When NaNbSe2 (P-6m2) is calculated with r²SCAN, the E_f is -1.18 eV/atom. When ScFe3O6 (P-1, triclinic) is calculated with r2SCAN+U, the E_f is -2.21 eV/atom. We ran r²SCAN on Hf4CuAl2 (Cmmm) and found that its E_f is -0.33 eV/atom. We ran r²SCAN on Cu2Ba3S2F4 (Fmmm, orthorhombic) and found that its E_f is -2.79 eV/atom. When NiBaC2 (P4/mmm, tetragonal) is calculated with r2SCAN+rVV10, the E_f is -0.10 eV/atom. When NbTi (P21/m, monoclinic) is calculated with r²SCAN, the E_f is 0.02 eV/atom. We ran r²SCAN on EuPd2Si2 (I4/mmm) and found that its E_f is -0.85 eV/atom. When M-fergusonite NbTmO4 is calculated with PBE, the E_f is -3.19 eV/atom. When Sn4OsLi (I4/mcm, tetragonal) is calculated with r²SCAN, the E_f is -0.12 eV/atom. When Be2MgH6 (F222, orthorhombic) is calculated with HSE06, the E_f is -0.09 eV/atom. We ran r²SCAN on ZnCu2SiTe4 (P-42c, tetragonal) and found that its E_f is -0.21 eV/atom. We ran PBE on Li14Si5 (R-3m, rhombohedral) and found that its E_f is -0.24 eV/atom.